PBEsol run on Ga4Al4As7Sb (Pm), -1% uniaxial strain parallel to [001] finished: electron effective mass m* = 0.06 m_0
GFN1-xTB (tight binding) run on rock-salt TiN (Fm-3m), +1.5% biaxial strain in the (001) plane finished: frequency of the lowest Γ-point optical mode (negative values denote imaginary frequencies) = 251.6 cm-1
PET-OMat-S (machine-learned potential) run on Ni2NBr (P3m1) finished: enthalpy of formation = 0.2 eV/atom
MACE-MPA-0 (machine-learned potential) run on Cs2AgCuO2 (C2/m) finished: frequency of the lowest Γ-point optical mode (negative values denote imaginary frequencies) = 32.73 cm-1
HSEsol run on zinc metastannate (ZnSnO3) (C2/m) finished: theoretical energy gap = 2.3 eV [observed: ZnSnO3 (phase not stated): band gap 3.5 eV (1e+20 carriers per cm³)]
PBEsol run on Cd6Se5Te (P3m1) finished: V/N = 29 Å³ per atom
PBE run on Y5Co4Si6 (Immm) finished: enthalpy of formation = -0.7 eV/atom
PBEsol+SOC run on Ga4N3P (P3m1) finished: average DOS within approximately ±0.2 eV of the Fermi level = 0.054 states/eV per atom
r2SCAN run on GeSi2O6 (C222), -0.5% uniaxial strain along [100] finished: theoretical minimum direct energy gap = 5.464 eV
r2SCAN run on gallium antimonide (GaSb) (I-4m2), at a pressure of 0.5 GPa finished: V/N = 23 Å³ per atom
GW (G₀W₀@PBE) run on Al2PAs (R3m), at a pressure of 2 GPa finished: theoretical minimum direct energy gap = 2.968 eV
GLLB-SC run on WMo3S8 (Pmm2), with the lattice vectors of WMo3Se8 finished: theoretical energy gap = 0.7 eV